Calculated properties

LiPbH3 (Pm-3m)
functional: WC
calculated band-gap energy: 0.00 eV